First-principles data

* Mg2Cd2ZnHgTe6 in C2, No. 5: DFT (LDA) average distance from Hg to its 4 nearest neighbors 2.794 Å, average distance from Zn to its 4 nearest neighbors 2.612 Å
* Mg2Cd2ZnHg3Te8 in Cm, No. 8: DFT-r2SCAN average distance from Hg to its 4 nearest neighbors 2.846 Å, average distance from Zn to its 4 nearest neighbors 2.678 Å
* Hg5ZnSe3Te3 in Cm, No. 8: DFT-r2SCAN average distance from Hg to its 4 nearest neighbors 2.756 Å
* Cd4ZnHgTe6 in Pm, No. 6: DFT-r2SCAN average distance from Hg to its 4 nearest neighbors 2.836 Å, average distance from Zn to its 4 nearest neighbors 2.692 Å
* MgHg3Ge2Se8 in C2, No. 5: DFT-PBE average distance from Hg to its 4 nearest neighbors 2.725 Å, average distance from Mg to its 4 nearest neighbors 2.622 Å
* MgHgI4 in P21/m, No. 11: PBE+D3(BJ) average distance from Hg to its 4 nearest neighbors 2.842 Å